Simulation summary

| Compound | Symmetry | System | Functional | Result |
|---|---|---|---|---|
| Cu2ZnS6 | Pnnm | - | r2SCAN+rVV10 | net spin moment 0.0 μ_B/atom |
| Sc3In2Te6 | C2/m | - | r2SCAN+rVV10 | second-largest principal plasma energy ħω_p as a fraction of the largest 0.90; fraction of incident solar radiation absorbed by a flat surface 63 %; luminous transmittance in daylight (200 nm film) 0.00 %; −ε1/ε2 at 555 nm 0.00; R(555 nm) 42 %; polarization contrast in reflectance at 555 nm 6 points |
| Ba11InSb3As6 | Iba2 | temperature: 300 | r²SCAN | four-phonon scattering fraction for heat-carrying modes at 300 K from the Boltzmann transport equation with r2SCAN 17.9 %; phonon MFP at 50% of cumulative κL at 300 K from the Boltzmann transport equation with r2SCAN 9.9 nm |
| Ba4Pb2Mg11F34 | P-1 | - | r²SCAN | compression modulus 66 GPa |
| Cs2NaNi3RhTe6 | R-3m | (0001) surface, nonmagnetic calculation | r²SCAN | γ_surf 0.3 J/m2 |
| Rb4Re2O9 | P1 | - | r2SCAN0 | computed Eg 5.1 eV |
| LiMg2Bi2 | P-3m1 | - | r2SCAN+rVV10 | net spin moment 0.0 μ_B/atom |
| Pb3Cd2O8 | P63mc | temperature: 900, bands: hse06, carriers: electrons, doping: 19 | strained cells' stresses (r2SCAN) | P-wave modulus (AMSET input) 145 GPa |
| Zr3Nb2MoO | Fd-3m | - | GGA-PBEsol | D_calc 7.98 g/cm³; energy above the convex hull of competing phases 36 meV per atom; density of states at the Fermi energy 0.91 per eV per atom |
| Cu4Sn3Ge | P-6m2 | - | r²SCAN | ω_log (r2SCAN) 10.4 meV; defect-free London length λL with the r2SCAN functional 30 nm; ξ0 (clean limit, r2SCAN) 2750 nm; r2SCAN-calculated λ × mean-squared phonon energy 74 meV² |
| Na5Ca2LaN2 | P3m1 | spin-orbit: if heavy | r²SCAN | e-ph-limited resistivity at 300 K, minimised over current direction 4.95 micro-ohm cm; ratio of the largest to the smallest principal resistivity 167.12; r2SCAN Ziman electron-phonon resistivity at 77 K, SOC-corrected where applicable 1.35 micro-ohm cm; d ln ρe-ph/dT at T = 300 K (r2SCAN, SOC-corrected where applicable) 0.359 % per K; electron transport relaxation time τtr at 300 K (Drude model, r2SCAN, incl. any SOC correction) 39.7 fs; ħω_p (r2SCAN, incl. any SOC correction) 4.08 eV |
| MgCo2(AsO4)2 | C2/m | - | r2SCAN+U | D_calc 4.99 g/cm³; energy above the convex hull of competing phases 29 meV per atom |
| In7As5S3 | R3m | - | r²SCAN | D_calc 4.98 g/cm³; energy above the convex hull of competing phases 32 meV per atom; E_coh 3.15 eV/atom |
| TlPb2LaSnSe5 | R3m | - | r2SCAN with the gap of HSE06, with independent particles | Im(ñ) of the film at 365 nm 2.81; n_film(365 nm) 3.90 |
| KBa3AgHgBi2 | Pmm2 | - | HSE | computed smallest direct band-gap energy Eg,dir 0.34 eV |
| Cu2BeGeS4 | I-42m | - | r²SCAN | shear modulus μ 44 GPa; Young's modulus of elasticity 113 GPa |